crystal	symmetry	system	method	remark	result
S-substitutional Sb in freestanding ML 2H-WS₂	-	-	r²SCAN+rVV10	not checked against measurements	formation energy in the 0 charge state from solid Sb and α-S 2.89 eV
β-trisilicon tetranitride	P6₃/m	vacant N site, on N bonded to 3 Si at 1.74 Å on average, magnetization 1 μB per cell at charge -2 and 0 μB per cell at charge -3	DFT-HSE06	such values missed their lab check	PL band width W(0 K) for hole capture by the -3 state 0.63 eV
Rh₆Sn₄B	P6₃/mmc	structure optimized with r2SCAN	HSE06 + Boltzmann transport with a constant mean free path	the same calculation in r2SCAN missed its lab check; so anisotropic that a polycrystal's value can lie far from the mean	apparent Hall density at T = 295 K based on the magnitude of the average R_H 1.05 ×10²² cm⁻³; Hall mobility at 295 K divided by the mean free path in nm 1.70 cm²/Vs
a-InGaO (In:Ga = 1:1)	-	Ga atom (neighbours O at 1.81, 1.82, 1.87 and 1.93 Å; nearest metal Ga at 2.91 Å; 3.95 Å from the defect) at an O vacancy (charge +2; the missing O was bonded to 4 In; nearest metals In at 2.1 Å, In at 2.2 Å, In at 2.5 Å, In at 2.7 Å and Ga at 3.7 Å)	HSE06 ΔSCF on r²SCAN geometries	not checked against measurements; a learned potential made the glass; without the cell's charged background, about 0.2 eV higher per unit of positive charge	gallium 2p core-level binding energy minus its mean value in the film without defects -0.10 eV